Calculated properties

According to LAK on r²SCAN geometries, an In atom (bonded to 6 O; 3.77 Å from the defect) at an O vacancy (charge 0; the missing O was bonded to 1 In, 1 Ga and 2 Zn; nearest metals In at 1.7 Å, Ga at 1.7 Å, Zn at 2.4 Å, Zn at 2.8 Å and In at 3.6 Å) in amorphous InGaZnO4 (remark: such values missed their lab check, which had only other elements; a learned potential made the glass) has a quadrupole coupling C_Q of ¹¹⁵In of -173 MHz.